First-principles data

Task: estimate the r2SCAN with HSE06's shift result for a-Hf0.61Zr0.23Si0.16O1.74N0.17 (remark: a learned potential made the glass).
Answer: calculated Tauc gap 4.47 eV and refractive index at 633 nm 2.101

Task: estimate the r2SCAN result for Fe71P17B12 amorphous alloy (remark: a learned potential made the glass).
Answer: density 6.981 g/cm³, mean coordination 11.9, mean bond length 2.490 Å and formation energy -0.101 eV/atom